DFT results

formula; symmetry; system; method; remark; result
Mo3Ga3B; Imm2; -; PBEsol; -; electronic density of states near the Fermi level (within about 0.4 eV) 0.729 states/eV per atom
MgPt5Zn4; P4/mmm; -; SCAN+rVV10; -; electronic density of states near the Fermi level (within about 0.2 eV) 0.204 states/eV per atom
Rh4CuZnGa2; P4/mmm; copper-site silver, 1 in 4; r2SCAN; -; "a-axis length 4.231 Å; c-axis lattice parameter 5.984 Å; doped-site bond distance d_avg, averaged over the 8 nearest neighbours 2.657 Å; relative change in mean atomic volume 1.429 %"
Ni4CuSe8; F-43m; -; r2SCAN; -; electronic density of states near the Fermi level (within about 0.4 eV) 0.557 states/eV per atom
CoCrS2Br2; P21/m; -; HSE03; -; calculated band gap 1.23 eV
CaLa2CSn; P4/mmm; neutral interstitial nitrogen atom, 30-atom cell; r2SCAN; -; electronic density of states near the Fermi level (within about 0.4 eV) 0.326 states/eV per atom
Co4Ga3Al; P4/mmm; (110)-oriented surface, 4.0 Å film; HISS; doubtful; vacuum work function 4.34 eV
Nb2VGe6; C222; -; r2SCAN+SOC; -; calculated band gap 0.00 eV